Calculated properties

r2SCAN gives interstitial O at the asymmetric 52.2° grain boundary (3 -4 0)/(2 -11 10) (Σ75) in bcc Mo (site ranked 3 of 142 from the most stable by a learned potential, 0.67 solute atoms per nm²) (remark: not checked against measurements) an E_seg relative to the most stable site in bulk Mo (negative if bound) of -2.74 eV.